Simulation summary

Q: What does LDA (VWN) give for ordered PtGe₀.₁₂₅Si₀.₈₇₅ (space group Pm, no. 6)?
A: The average DOS within approximately ±0.4 eV of the Fermi level is 0.256 states/eV per atom.

Q: What does PBE give for ZrSiO₄ (space group F4̄3m, no. 216)?
A: The theoretical widest band gap in the vicinity of the Fermi level is 4.907 eV and the theoretical energy separation between the highest filled and lowest empty states is 4.907 eV.
As measured, ZrSiO4 (phase not stated) has a band gap of 6.5 eV.

Q: What does PBEsol give for GaAlNP (space group P3m1)?
A: The formation enthalpy is -0.41 eV/atom.

Task: estimate the PBEsol result for Si substituting for As (site 4 of 4) in Ga5BAs6 (space group Pmm2) (1 in 12).
Answer: substitutional energy 1.28 eV